Formula, Symmetry, System, Method, Result
CrB-type zirconium monosilicide, -, (1 0 1) face, r2SCAN, E_vac − EF 4.14 eV
tetragonal TaW₄GeB₂, I4/mcm, (0 0 1) face, r2SCAN, E_vac − EF 4.56 eV
monoclinic MgFeSi₂N₄, P2₁, "(1 0 1̄) face, slab: large", the study of adsorption in HSE06 (starting from r2SCAN's structures), HSE06 adsorption energy of CO -0.63 eV
tetragonal Sr₂HfO₄, P4₂/ncm, (0 0 1) face, r2SCAN, surface energy γ 0.87 J m⁻²